## ZB GaAs, rhenium on the gallium site, in its lowest form at each charge
DD-r²SCAN results
one third of the trace of the isotropic elastic dipole tensor, Tr(P)/3, in the 0 charge state (positive if the defect expands the lattice): -0.3 eV